Simulation summary

| crystal | case | theory | remark | Arrhenius activation energy of the reaction from the adsorbed state (250 °C) [eV] | log10 of the prefactor of the reaction from the adsorbed state in s⁻¹ (250 °C) | log10 of the rate constant of the reaction from the adsorbed state in s⁻¹ (250 °C) | log10 of the reverse rate constant in s⁻¹ (250 °C) | Arrhenius activation energy of desorption of the gaseous product (250 °C) [eV] | log10 of the prefactor of desorption of the gaseous product in s⁻¹ (250 °C) |
|---|---|---|---|---|---|---|---|---|---|
| amorphous SiO2 with 4.1 OH/nm² | reaction O-H* + Ru(EtCp)2 → O-Ru(EtCp)* + EtCpH (Ru(EtCp)2 = bis(ethylcyclopentadienyl)ruthenium) at a full inhibitor layer of (diethylamino)trimethylsilane (bound by SiMe3(NEt2) + H* → SiC3H9* + C4H11N; 2.8 per nm²), less one molecule per cell,, 1.45 nm² periodic slab, gas held at 10 Pa | transition-state theory on r2SCAN+rVV10 | not checked against measurements; one patch of a glass that a learned potential made; the slab has a lower form; with estimated vibrations | 2.34 | 11.1 | -11.5 | 5.6 | 1.14 | 17.7 |